Computed values

Q: What does r2SCAN+D3(BJ) give for a freestanding sheet of In$_3$GaSe$_3$S (Pm, No. 6) (thickness 1 layer)?
A: The m$_h$* (harmonic average over directions) is 3.741 m₀.